r2SCAN meta-GGA gives TiBe (Cmcm) a largest atomic moment of 0.40 μB, a magnetisation of 0.29 T, a size of the spin polarisation at Fermi level of 2 % and a lead of parallel spins over the best other order of 4.9 meV per magnetic atom.

HSE06 hybrid DFT gives LuScF<sub>6</sub> (Fm-3m) a magnetic moment of 0.00 μB per atom.